First-principles data

crystal & space group & case & theory & remark & result \\
\hline
polar orthorhombic HfO2 (space group Pca2_1) with 3.12% of the cations replaced by Y and 1.56% of the anions replaced by F & - & fully relaxed, single Hf31YO63F SQS & r2SCAN+rVV10 & - & average Bader charge of Y 2.26 e; average Bader charge of Hf 2.73 e; average Bader charge of O -1.37 e; average Bader charge of F -0.82 e \\
OH⁻-mediated Si–O bond scission in aqueous Si(CH3)3-OSi(OH)3 (a molecular model of a silylated oxide or low-dielectric-constant film) & - & 3 extra explicit H2O, [etchant] = 1 M, associative pathway & ωB97M-V/SMD//B3LYP-D4 & this method missed its lab check & gas-phase ΔEel part of the activation Gibbs energy at 25 °C 69.0 kJ mol⁻¹; continuum solvation contribution to the Gibbs energy of activation at 25 °C 16.9 kJ mol⁻¹; zero-point energy contribution to the Gibbs free energy of activation at 25 °C -6.9 kJ mol⁻¹; ΔH_therm contribution to ΔG‡(25 °C) 0.0 kJ mol⁻¹; activation entropy term −TΔS‡ at 25 °C 0.4 kJ mol⁻¹ \\
α-germanium & - & Bi(Ge), q = +1, defect density 1×10²⁰ cm⁻³, without phonon-carrier scattering & PBEsol (partly with r2SCAN force constants) + T-matrix and Boltzmann transport & the same calculation in r2SCAN missed its lab check on dopants that give free carriers; the host's gap nearly or wholly closes in this functional & average phonon-defect scattering rate at 0.5 THz due to the mass difference only 0.055 ns⁻¹; average phonon-defect scattering rate at 1 THz due to the mass difference only 1.5 ns⁻¹; average phonon-defect scattering rate at 1.5 THz due to the mass difference only 47 ns⁻¹; average phonon-defect scattering rate at 2 THz due to the mass difference only 43 ns⁻¹; average phonon-defect scattering rate at 3 THz due to the mass difference only 22 ns⁻¹; average phonon-defect scattering rate at 4 THz due to the mass difference only 18 ns⁻¹ \\
2H-MoSe2 (P63/mmc) with As on 1.56% of the Se sites (5.0×10²⁰ cm⁻³) & - & bulk layered crystal, periodic array of neutral dopants, at the undoped r2SCAN+rVV10 lattice, no spin-orbit coupling & LAK on r2SCAN+rVV10 geometries & not checked against measurements & root-mean-square matrix element for hole scattering by dopants, multiplied by the cell volume, at wavevector transfer 0.95 Å⁻¹ and 0.30 eV from the band edge 3 eV Å³ \\
a-SiO2 slab with 4.1 surface OH per nm² & - & tetrakis(ethylmethylamido)hafnium adsorbed, supercell area of 1.45 nm² & transition-state theory on r2SCAN+rVV10 & not checked against measurements; one patch of a glass that a learned potential made; the slab has a lower form & activation energy of non-dissociative desorption at 250 °C (Arrhenius) 1.35 eV; log₁₀ of the Arrhenius prefactor for desorption of the intact molecule, in s⁻¹, at 250 °C 21.9; log10[k_des,mol (s⁻¹)] at 150 °C 5.9; log10[k_des,mol (s⁻¹)] at 250 °C 8.9; log10[k_des,mol (s⁻¹)] at 350 °C 11.0; log10[k_des,mol (s⁻¹)] at 450 °C 12.5 \\
Ru & P63/mmc & step along [1-210] (that of faces tilted towards (10-10)) on the (10-11) surface, unreconstructed, terrace ending in a close pair of planes, one layer high, from the vicinal (40-43) surface with terraces 18.2 Å wide, second lowest-energy edge termination in PBEsol, whose least coordinated atom is Ru with 6 neighbours & GGA-PBEsol & such dipoles came out smaller than the few measured ones & step dipole per period along the edge (positive values lower the work function) 0.307 D \\
ALD surface step MoO2Br2* + Zn* → MoO2Br* + ZnBr* on Mo(110) with 14.3 nm⁻² of preadsorbed Zn & - & A = 1.12 nm² & rev-vdW-DF2 & this method missed its lab check on clean surfaces' barriers; the barrier may be too low, as DFT didn't follow the whole path; DFT didn't follow the whole path & energy barrier measured from the isolated adsorbed reactants 0.38 eV \\
amorphous InGaZnO4 & - & O atom (bonded to 2 Ga and 2 Zn at 1.87 to 2.06 Å), defect-free quenched configuration #8 & HSE06 on r2SCAN geometries & such values missed their lab check; a learned potential made the glass; the sign means little, as η is near 1 & NQCC C_Q for ¹⁷O -2.71 MHz \\
a free-standing (110) film of 6 cation layers cut from tetragonal (P42/nmc) ZrO2 & - & indexed on a 3.6 × 3.6 × 5.2 Å cell, with 1 × (O replaced by NH) on each face per 26 Å² cell & one-shot HSE06 on r2SCAN+rVV10 orbitals and geometries & not checked against measurements; it may have no barrier to the lower form; sensitive to the arrangement of H; only metastable; the k-mesh can miss a band edge & mean IE of the two faces 6.33 eV; average electron affinity (EA) of the top and bottom surfaces 2.48 eV; calculated energy gap (counting any surface states) 3.85 eV \\
gas-phase NH2⁺ formation via e⁻ + Sb(NH2)3 → Sb(NH2)2 + NH2⁺ + 2e⁻ & - & - & PBE0-D3(BJ)//ωB97X-D3(BJ) & not checked against measurements & thermochemical reaction threshold ΔE(0 K) 13.91 eV \\
Si(100)-(2×1), with one H on each dimer atom & - & surface Si atom (bonded to 3 Si, and to Al of the adsorbate; level with the adsorbate-free surface's top heavy atom) beside the adsorbed product of the step Si-H* + AlMe2(OiPr) → Si-AlMe(OiPr)* + CH4, coverage 0.85 per nm² & r2SCAN+rVV10 & the product may have lower forms & shortest Si–Si bond length 2.36 Å; largest bonded Si–Si distance 2.42 Å; interatomic distance of the Si-Al bond (substrate to adsorbate) 2.45 Å \\
bare RuAl(110) & - & Al atom (in AlCl2; bonded to 2 Cl, and to 2 Ru of the surface) of reacted AlCl3 (split into AlCl2 (on Ru) and Cl (on Al and Ru)), coverage 1.00 per nm² & PBEsol ΔSCF on r2SCAN+rVV10 geometries & its lab check passed, but had no case like this; its calibration, in a metal, may not carry over; other products may be lower & Al 2p3/2 core-level binding energy relative to EF (calibrated against one experimental peak) 73.29 eV \\